crystal & space group & system & theory & result & observed \\
\hline
orthorhombic Ge4TeSe3 & Pmn21, no. 31 & - & r²SCAN+rVV10 & volumetric mass density 5.62 g/cc; decomposition energy (negative if stable) 69 meV/atom; cohesive energy per atom 3.49 eV/atom & - \\
trigonal RaIr2O6 & P-31m, no. 162 & neutral missing O atom, in the oxygen-rich limit & r2SCAN meta-GGA & E_form 2.96 eV & - \\
monoclinic N2SeS2O2 & C2/c, no. 15 & C dopant on a N site & r²SCAN+rVV10, against HSE06's band edges & deepest defect energy level (above the VBM or below the CBM, whichever is closer) 1.01 eV; EA − EV of the dopant 1.01 eV & - \\
orthorhombic HgCd3Se4 & Pmn21, no. 31 & (2 1 0)-oriented surface & r²SCAN+rVV10 & surface formation energy 0.38 J/m2 & - \\
tetragonal MoAl & P4/nmm, no. 129 & - & r2SCAN meta-GGA & volumetric mass density 6.70 g/cc; decomposition energy (negative if stable) 67 meV/atom; cohesive energy per atom 4.86 eV/atom; total DOS at the Fermi energy 0.43 per eV per atom & - \\
orthorhombic La3BiSe6 & Pnnm, no. 58 & - & DD-RSH-CAM with spin-orbit coupling & theoretical band gap 1.32 eV & - \\
beta-Ga2O3 & C2/m & neutral Ga vacancy & r2SCAN meta-GGA & ΔM_tot per vacancy 1 Bohr magnetons & - \\
monoclinic Nb6C5 & C2/m, no. 12 & He interstitial defect & r2SCAN meta-GGA & volume occupied by a single inserted He atom 5.7 Å3; change in total magnetization of the cell upon insertion of one He atom 0.00 Bohr magnetons & - \\
minium (Pb3O4) & - & Mg interstitial defect & r²SCAN, against HSE06's band edges & donor ionisation energy (EC − ED) 0.48 eV; deepest defect energy level (above the VBM or below the CBM, whichever is closer) 0.48 eV & - \\
orthorhombic Sc3InO2 & Pmmn, no. 59 & (1 0 1)-oriented surface & r²SCAN+rVV10 & electron work function 3.56 eV & - \\
tetragonal CdIn2S4 & I-4, no. 82 & - & HSE06 hybrid DFT & theoretical band gap 2.54 eV & CdIn2S4 (Fd-3m): band gap = 2.21 eV (300 K, indirect, reflectivity) \\
RbNb6S8 & P-3 & - & r2SCAN meta-GGA & volumetric mass density 5.34 g/cc; decomposition energy (negative if stable) -67 meV/atom; cohesive energy per atom 5.54 eV/atom; total DOS at the Fermi energy 0.14 per eV per atom & - \\